intermetallic Mn4NbGa3 (space group I4/mmm, #139) by SCAN -> net spin moment 1.51 μB per atom